Calculated properties

reaction MoHCp(CO)3* → MoH(CO)3* + (Cp)* on Mo(110) precovered with 11.4 O per nm², cell cross-section 1.75 nm^2 | r²SCAN+rVV10//rev-vdW-DF2 (remark: the same calculation in rev-vdW-DF2 missed its lab check on clean surfaces' barriers; the layer has a lower arrangement that the search missed; the barrier may be far too high, as the path may not begin at the reactant's lowest pose; the layer rearranges into a higher form than its reference, and a lower one may exist; DFT didn't follow the whole path) | TS energy vs. gas-phase reactant: 1.02 eV
reaction Ru(CH2CHCHCH2)(PhEt)* → Ru(PhEt)* + CH2CHCHCH2* on Ru(0001) precovered with 3.8 NH per nm², 1.59 nm² cell, PhEt: ethylbenzene | RPBE//rev-vdW-DF2 (remark: the barrier may be far too high, as the path may not begin at the reactant's lowest pose; DFT didn't follow the whole path) | TS energy vs. gas-phase reactant: 1.53 eV | transition-state destabilization relative to the clean surface, both energies referenced to the gas (positive = less stable): 1.07 eV
the reaction Si3H8* → SiH3SiHSiH3* + H* on Si-terminated tetragonal MoSi2(112) precovered with 8.1 Cl per nm², 1.24 nm² cell | optB88-vdW//rev-vdW-DF2 (remark: the same calculation in rev-vdW-DF2 missed its lab check on clean surfaces' barriers; the layer has a lower arrangement that the search missed; the surface itself rearranges; the layer rearranges into a higher form than its reference, and a lower one may exist; may include a further rebuilding of the surface) | TS energy vs. gas-phase reactant: 1.34 eV | transition-state destabilization relative to the clean surface, both energies referenced to the gas (positive = less stable): 1.53 eV
reaction Rh(C2H4)2(acac)* → Rh(CH3C(O)CHC(CH2)O)(C2H4)2* + H* on Rh(111) precovered with 1.3 acac per nm², 1.57 nm² cell, acac: acetylacetonate | rev-vdW-DF2 (remark: this method missed its lab check on clean surfaces' barriers; any barrier to entering the layer is left out) | TS energy vs. gas-phase reactant: -1.75 eV
the reaction IrCl(CO)3* → Ir(CO)3* + Cl* on Si-terminated IrSi(011) (axes b < a < c) precovered with 7.6 CH3 per nm², 1.57 nm² cell | RPBE//rev-vdW-DF2 (remark: the saddle has no imaginary mode on a rigid slab; the surface itself rearranges; the layer rearranges into a higher form than its reference, and a lower one may exist) | TS energy vs. gas-phase reactant: 3.43 eV
elementary step Co(CO)3(NO)* → Co(CO)2(NO)* + CO* on CoSi(100) (Co/Si termination) precovered with 5.1 CH3 per nm², cell cross-section 1.17 nm^2 | RPBE//rev-vdW-DF2 (remark: the barrier may be too high, as the path starts above the reactants' lowest state; the layer rearranges into a higher form than its reference, and a lower one may exist; any barrier to entering the layer is left out) | TS energy vs. gas-phase reactant: 1.13 eV
the reaction Ir(MeCp)(cod)* → Ir(cyclo[C(CH2)CHCHCHCH])(cod)* + H* on Ir(211) precovered with 7.7 O per nm², 1.82 nm² cell, cod: 1,5-cyclooctadiene | rev-vdW-DF2 (remark: this method missed its lab check on clean surfaces' barriers) | TS energy vs. gas-phase reactant: -1.29 eV
reaction Co(acac)2* → Co(CH3C(O)CHC(CH2)O)(acac)* + H* on Si-terminated CoSi2(111) precovered with 2.7 acac per nm², 1.49 nm² cell, acac: acetylacetonate | r²SCAN+rVV10//rev-vdW-DF2 (remark: the same calculation in rev-vdW-DF2 missed its lab check on clean surfaces' barriers; the barrier may be far too high, as the path may not begin at the reactant's lowest pose; the surface itself rearranges; the layer rearranges into a higher form than its reference, and a lower one may exist; the search may have missed a lower arrangement of the layer; may be bound too weakly, as this method favours another spin) | TS energy vs. gas-phase reactant: 1.22 eV
reaction HCl* → Cl* + H* on Ni-terminated δ-Ni2Si(100) (axes b < a < c) precovered with 2.9 PF3 per nm², cell cross-section 1.05 nm^2 | r²SCAN+rVV10//rev-vdW-DF2 (remark: the same calculation in rev-vdW-DF2 missed its lab check on clean surfaces' barriers; any barrier to entering the layer is left out) | TS energy vs. gas-phase reactant: -0.58 eV
reaction MoO2Cl2* → MoO2Cl* + Cl* on Si-terminated Mo3Si(110) precovered with 7.4 Cl per nm², cell cross-section 1.35 nm^2 | r²SCAN+rVV10//rev-vdW-DF2 (remark: the same calculation in rev-vdW-DF2 missed its lab check on clean surfaces' barriers; the barrier may be too high, as the path starts above the reactants' lowest state; the layer rearranges into a higher form than its reference, and a lower one may exist; the saddle is mainly another motion than the bond's breaking) | TS energy vs. gas-phase reactant: 0.40 eV | transition-state destabilization relative to the clean surface, both energies referenced to the gas (positive = less stable): 3.29 eV
reaction Ru(dmbd)(CO)3* → Ru(CH3C(CH2)C(CH2)CH2)(CO)3* + H* on Al-terminated RuAl(100) precovered with 22.3 Ru per nm², 1.61 nm² cell, dmbd: 2,3-dimethylbutadiene | optB88-vdW//rev-vdW-DF2 (remark: the same calculation in rev-vdW-DF2 missed its lab check on clean surfaces' barriers; the search may have missed a lower arrangement of the layer) | TS energy vs. gas-phase reactant: -4.91 eV
the reaction Cu(P(CH3)3)(acac)* → Cu(P(CH3)3)* + acac* on Al-terminated θ-CuAl2(001) precovered with 8.2 O per nm², 1.83 nm² cell, acac: acetylacetonate | optB88-vdW//rev-vdW-DF2 (remark: the same calculation in rev-vdW-DF2 missed its lab check on clean surfaces' barriers; the layer has a lower arrangement that the search missed; the saddle has no imaginary mode on a rigid slab; the surface itself rearranges; counts from the reactant's rearranged layer; the search may have missed a lower arrangement of the layer; any barrier to entering the layer is left out; the saddle is mainly another motion than the bond's breaking) | TS energy vs. gas-phase reactant: -3.76 eV
SiCl3OH* → SiCl3* + OH* on tetragonal WSi2(112) (Si-terminated) with 12.9 O/nm² preadsorbed, cell cross-section 1.24 nm^2 | rev-vdW-DF2 (remark: this method missed its lab check on clean surfaces' barriers; the surface itself rearranges; may include a further rebuilding of the surface; only an estimate, as no saddle converged) | TS energy vs. gas-phase reactant: 0.73 eV
reaction TaCl5* → TaCl4* + Cl* on Al-terminated Al3Ta(110) precovered with 7.2 Cl per nm², cell cross-section 1.4 nm^2 | optB88-vdW//rev-vdW-DF2 (remark: the same calculation in rev-vdW-DF2 missed its lab check on clean surfaces' barriers; the barrier may be far too high, as the path may not begin at the reactant's lowest pose; the surface itself rearranges; counts from the reactant's rearranged layer; may include a further rebuilding of the surface; DFT didn't follow the whole path) | TS energy vs. gas-phase reactant: 0.41 eV
elementary step SiH3N(CH3)2* → N(CH3)2* + SiH3* on NiSi(111) (Ni/Si termination) precovered with 2.6 PF3 per nm², cell cross-section 1.16 nm^2 | optB88-vdW//rev-vdW-DF2 (remark: the same calculation in rev-vdW-DF2 missed its lab check on clean surfaces' barriers; the saddle has no imaginary mode on a rigid slab; the layer rearranges into a higher form than its reference, and a lower one may exist) | TS energy vs. gas-phase reactant: -1.00 eV
dissociation of adsorbed SiH3N(CH3)2 into adsorbed N(CH3)2 and SiH3 on the Si-terminated (111) surface of C54 TiSi2 carrying 5.9 I atoms per nm², cell cross-section 1.36 nm^2 | r²SCAN+rVV10//rev-vdW-DF2 (remark: the same calculation in rev-vdW-DF2 missed its lab check on clean surfaces' barriers; the layer has a lower arrangement that the search missed; the surface itself rearranges; any barrier to entering the layer is left out) | TS energy vs. gas-phase reactant: 0.13 eV
reaction Si3H8* → SiH3SiH2SiH2* + H* on Si-terminated MnP-type RhSi(011) (axes b < a < c) precovered with 4.4 PF3 per nm², cell cross-section 1.58 nm^2 | optB88-vdW//rev-vdW-DF2 (remark: the same calculation in rev-vdW-DF2 missed its lab check on clean surfaces' barriers; the saddle has no imaginary mode on a rigid slab; any barrier to entering the layer is left out) | TS energy vs. gas-phase reactant: -0.41 eV
reaction Ni(tmeda)Cl2* → Ni(tmeda)Cl* + Cl* on Al/Ni-terminated NiAl(110) precovered with 7.3 CH3 per nm², 1.64 nm² cell, tmeda: tetramethylethylenediamine | r²SCAN+rVV10//rev-vdW-DF2 (remark: the same calculation in rev-vdW-DF2 missed its lab check on clean surfaces' barriers; any barrier to entering the layer is left out; only an estimate, as no saddle converged; may be bound too weakly, as this method favours another spin) | TS energy vs. gas-phase reactant: -0.24 eV